When tetragonal CaHf(AsO4)2 (No. 119) is calculated with r²SCAN, the volume is 12 Å³ per atom.